At the B3LYP-D4/C-PCM with 12 explicit outer waters level, the aqueous species Ca(H<sub>3</sub>SiO<sub>4</sub>)(H<sub>2</sub>O)<sub>6</sub>⁺ (pentagonal bipyramidal, singlet, ligand bound by 1 O, protonated at O ×3; ligand, in any protonation state: silicate) shows an average Ca–O bond distance to the ligand of 2.333 Å, a mean Ca–O(aqua) distance of 2.465 Å, a number of solute–H···OH₂ hydrogen bonds to the outer waters of 12 and a number of H-bonds accepted from outer-shell waters of 5.